Calculated properties

1. InZnAuBa (11-20) (R3m), 11.4 Å thin film: DFT-r2SCAN work function 3.09 eV
2. NbCoGe (Pnma), (010) surface, 5.6 Å film: DFT-r2SCAN work function 4.54 eV
3. InPd2 (110) (C2/m), 3.7 Å thin film: BLYP work function 3.94 eV
4. NiSrSi2 (10-10) (R-3m), 4.5 Å thin film: DFT-PBEsol work function 3.44 eV
5. La2Ag2SiSn (P3m1), (11-20) surface, 7.0 Å film: DFT-r2SCAN work function 3.82 eV
6. Sn3Cu2Au (11-20) (R-3), 3.6 Å thin film: HSEsol work function 4.46 eV
7. BaLa2O2 (I4/mmm), (101) surface, 8.1 Å film: vdW-DF3-opt1 work function 2.47 eV
8. RuPt5 (P4/mmm), (110) surface, 7.7 Å film: DFT-r2SCAN work function 5.58 eV